Computed values

Task: estimate the ωB97X-D3(BJ) result for the transition state of the gas-phase silylation Ni(tmeda)Cl2 + SiH4 → Ni(tmeda)(SiH3)Cl + HCl (triplet path; tmeda: tetramethylethylenediamine).
Answer: r(Ni–Cl) for the bond being broken 2.99 Å, MBO of the breaking Ni–Cl bond 0.20, r(H–Si) for the bond being broken 2.16 Å, MBO of the breaking H–Si bond 0.16, bond-forming Ni···Si distance 2.39 Å and Mayer bond order between the bond-forming Ni and Si atoms 0.83

Q: What does ωB97X-D3(BJ) give for the gas-phase insertion NiCl2 + SiF2 → Ni(SiClF2)Cl?
A: The d(Ni-Cl) for the reacting bond of reactant 1 is 2.07 Å, the Ni-Cl Mayer BO (reacting bond, reactant 1) is 1.15 and the Hirshfeld charge of Ni in the first reactant is 0.41 e.

Q: What does ωB97X-D3(BJ) give for the gas-phase ligand-exchange reaction NiCl$_{2}$ + SiH$_{2}$Cl$_{2}$ → NiHCl + SiHCl$_{3}$?
A: The d(Ni-Cl) for the reacting bond of reactant 1 is 2.07 Å, the Ni-Cl Mayer BO (reacting bond, reactant 1) is 1.15, the Hirshfeld charge of Ni in the first reactant is 0.41 e, the second reactant's reacting Si–H bond length is 1.47 Å, the Mayer's bond order for the reacting silicon-hydrogen bond in the second-listed reactant is 0.94 and the q$_{Hirshfeld}$(Si) in reactant 2 is 0.35 e.